We ran DFT-r2SCAN on cubic RbHgH3 (space group Pm-3m, No. 221) and found that its density of electronic states g(E) within roughly 0.2 eV on either side of the Fermi level is 0.125 states/eV per atom.

We ran DFT (LDA) on tetragonal Sr2NbTiO6 (space group P4/mmm, No. 123) and found that its cell volume per atom is 12.1 Å³/atom.

We ran DFT (LDA) on rhombohedral PdAuAgBi (space group R-3m, No. 166) (at 5 GPa) and found that its density of electronic states g(E) within roughly 0.2 eV on either side of the Fermi level is 0.294 states/eV per atom.

When tetragonal Fe3Co (space group P4/mmm, No. 123) is calculated with DFT-PBEsol, the cell parameter a is 3.967 Å, the c is 2.789 Å, the theoretical density is 8.566 g cm⁻³ and the mean distance to the closest neighbouring atom is 2.425 Å.

When orthorhombic Co2PtAl (space group Pmmm, No. 47) (under biaxial strain of -0.8% in the (100) plane) is calculated with MACE-MPA-0 (machine-learned potential), the cell volume per atom is 12.7 Å³/atom.

When hexagonal tungsten phosphide (space group P6_3/mmc, No. 194) is calculated with PET-OMat-S (machine-learned potential), the ΔE relative to the WC-type structure is 97.61 meV per atom.

We ran DFT-PBEsol on orthorhombic Na4AgF3Br2 (space group Immm, No. 71) (remark: doubtful) and found that its direction-averaged hole mass mh (harmonic mean) is 0.832 m_e.

We ran PBE+D3(BJ) on rock-salt ZnO (space group Fm-3m) and found that its effective mass of electrons is 0.18 m_e. As measured, ZnO (wurtzite, P63mc) has an electron mass of 0.24 m_e.

We ran MACE-MPA-0 (machine-learned potential) on hexagonal Li6CS (space group P-6m2, No. 187) (under biaxial strain of -1.5% in the (0001) plane) and found that its cell volume per atom is 11.7 Å³/atom.

We ran DFT-PBE on hexagonal Pd6GeSi2 (space group P-6, No. 174) (remark: doubtful: the k-mesh, or the interpolation on it, may be too coarse) and found that its density of electronic states g(E) within roughly 0.2 eV on either side of the Fermi level is 0.221 states/eV per atom.

We ran DFT (LDA) on cubic palladium (space group Fm-3m, No. 225) and found that its density of electronic states g(E) within roughly 0.2 eV on either side of the Fermi level is 2.146 states/eV per atom and its mean Fermi velocity ⟨vF⟩ is 2.978 10⁵ m/s.

We ran r2SCAN+D4 on SrAu4CTe (space group R3m) and found that its calculated band gap is 0.00 eV.